DFT results

## ZrMo2B4 [C2/m, #12], point defect Ta_Mo, site fraction 1/10
r²SCAN results
length of lattice vector a: 4.555 Å
unit-cell edge length b: 13.93 Å
lattice constant c: 3.139 Å
mean distance between the dopant and its 7 nearest neighbours: 2.393 Å
atomic volume change ΔΩ/Ω0: 0.539 %

## TiMnTe4 [P-3m1, #164], point defect P_Te (next to 3 Ti), site fraction 1/16
r²SCAN+rVV10 results
length of lattice vector a: 3.826 Å
lattice constant c: 12.53 Å
mean distance between the dopant and its 3 nearest neighbours: 2.409 Å
atomic volume change ΔΩ/Ω0: -2.378 %